triclinic cesium selenide CsSe3 [P-1] by DFT-PBEsol -> volume 33.8 Å³ per atom
tetragonal zinc actinium oxide ZnAc2O4 [I4/mmm], +0.5% biaxial strain parallel to (001) by r2SCANh -> calculated Eg^dir 4.261 eV